Computed values

According to ωB97X-D3(BJ), gaseous RhS⁺ (quintet, cation of: rhodium monosulfide) has a d(Rh–S) of 2.116 Å.